Computed values

Compound	Space group	Method	Result
HgGa2Se2	R-3m	vdW-DF3-opt2	density 6.11 g/cm³; energy above competing phases 29 meV/atom
Ag₃₂N₁₅S₈O₁₆F	P1	r2SCANh	calculated band gap 1.78 eV
KNb24C12O8	P-3m1	r²SCAN	volume 14.4 Å³/atom
RbSc₃Zr₂N₆	P3̄m1	r²SCAN	formation energy -1.83 eV/atom